Computed values

orthorhombic Al$_{5}$AgPtCa (Imm2) was studied in DFT (r2SCAN), where its mean interband ε2 from 800 to 2500 nm equals 30.
Within r2SCAN+rVV10, monoclinic C$_{7}$H$_{13}$N$_{3}$O$_{3}$ (P2$_{1}$) is found to have an electron density of states mass of 3.2 m_e, an effective density of conduction states at 300 K of 1.4e+20 per cm³, a distance to the next conduction band of 0.20 eV, a hole mass of 5.6 m_e, a hole density of states mass of 6.3 m_e and an effective density of valence states at 300 K of 4e+20 per cm³.
monoclinic Zn$_{2}$SrNa$_{2}$O$_{4}$ (C2/m) was studied in DFT (r2SCAN), where its distance to the next valence band equals 0.07 eV.
C12H10N4 (P21/c) was studied in hybrid DFT (HSE06), where its computed least direct gap equals 3.52 eV and its computed band gap with spin-orbit coupling equals 3.41 eV.
triclinic C$_{12}$H$_{11}$NO$_{4}$ (P$\bar{1}$) was studied in r2SCAN+rVV10, where its nearest neighbours (C–H) equals 1.08 Å, its nearest neighbours (C–O) equals 1.22 Å, its nearest neighbours (C–N) equals 1.37 Å and its nearest neighbours (C–C) equals 1.38 Å.
cubic InMn$_{4}$CuSe$_{8}$ (F$\bar{4}$3m) was studied in hybrid DFT (HSE06), where its computed band gap equals 0.00 eV.
tetragonal ZnMnHf$_{2}$ (P4/mmm) was studied in DFT (r2SCAN), where its mean Bader charge (Hf) equals 1.19 e, its mean Bader charge (Mn) equals -1.30 e and its mean Bader charge (Zn) equals -1.07 e.
Within DFT (r2SCAN), Sr2CuInO3S (P4/nmm) is found to have a hole mass (in the ab plane) of 0.91 m_e.
Within DFT (r2SCAN), monoclinic ordered Au$_{3}$In$_{0.5}$Al$_{0.5}$ (C2/m) is found to have a resistivity times mean free path along worst axis of 12.4 ×10⁻¹⁶ Ω m².
orthorhombic InAu$_{3}$Mg$_{2}$La$_{3}$ (Amm2) was studied in DFT (r2SCAN), where its permittivity at 633 nm (ε1) equals -7.0 and its permittivity at 633 nm (ε2) equals 21.
Within DFT (r2SCAN), monoclinic Hg$_{2}$Rb$_{5}$F$_{12}$ (C2/m) is found to have a computed whole band gap of the insulating spin of 3.60 eV.
triclinic CaBi$_{6}$O$_{20}$P$_{4}$ (P$\bar{1}$) was studied in DFT (r2SCAN), where its shear modulus equals 40.7 GPa, its Young's modulus equals 102 GPa, its Poisson ratio equals 0.25, its density equals 6.89 g/cm³, its hydrostatic bulk modulus equals 68.7 GPa and its universal anisotropy index equals 0.94.